First-principles data

PBE0-D3(BJ)//ωB97X-D3(BJ) gives the gas-phase dissociation SiF3(OiPr) → SiF3 + OiPr (remark: not checked against measurements) a 0 K bond dissociation energy of 5.19 eV.
PBE0-D3(BJ)//ωB97X-D3(BJ) predicts that the removal of one chlorine atom from an isolated SeO2Cl2 molecule to leave SeO2Cl (remark: not checked against measurements) has a 0 K bond dissociation energy of 1.99 eV.
CCSD(T)//ωB97X-D3(BJ) predicts that the gas-phase dissociation GeH2(NCMe) → GeH2 + MeCN (NCMe: acetonitrile) (remark: not checked against measurements) has a 0 K bond dissociation energy of 0.63 eV.
ωB97M-V//ωB97X-D3(BJ) gives the removal of one fluorine atom from an isolated SiOF molecule to leave SiO (remark: not checked against measurements) a 0 K bond dissociation energy of 3.48 eV.
B2GP-PLYP-D3(BJ)//ωB97X-D3(BJ) gives the removal of one fluorine atom from an isolated C2F3 molecule to leave C2F2 (parent molecule: trifluorovinyl radical) (remark: not checked against measurements) a 0 K bond dissociation energy of 3.07 eV.
CCSD(T)//ωB97X-D3(BJ) gives the unimolecular gas-phase decomposition of Ir(CO)(N2) to Ir(N2) + CO (remark: not checked against measurements) a 0 K bond dissociation energy of 2.82 eV.
B2GP-PLYP-D3(BJ)//ωB97X-D3(BJ) gives the gas-phase dissociation GaF3(OMe2) → GaF3 + Me2O (remark: not checked against measurements) a 0 K bond dissociation energy of 1.35 eV.
r2SCAN-D4//ωB97X-D3(BJ) gives the gas-phase dissociation iPr-fmd → (CH3)2CHNCNCH(CH3)2 + H (parent molecule: the neutral radical of the N,N'-diisopropylformamidinato ligand) (remark: not checked against measurements) a 0 K bond dissociation energy of 1.49 eV.
CCSD(T)//ωB97X-D3(BJ) gives the removal of one fluorine atom from an isolated GeOF molecule to leave GeO (remark: not checked against measurements) a 0 K bond dissociation energy of 2.47 eV.
PBE0-D3(BJ)//ωB97X-D3(BJ) predicts that the unimolecular gas-phase decomposition of SiCl2(OH)2 to SiCl2(OH) + OH (remark: not checked against measurements) has a 0 K bond dissociation energy of 5.41 eV.
B2GP-PLYP-D3(BJ)//ωB97X-D3(BJ) gives the gas-phase dissociation AlBrI2 → AlBrI + I (remark: not checked against measurements) a 0 K bond dissociation energy of 3.35 eV.
CCSD(T)//ωB97X-D3(BJ) predicts that the gas-phase dissociation Te(OH)(OMe) → Te(OMe) + OH (remark: not checked against measurements) has a 0 K bond dissociation energy of 2.91 eV.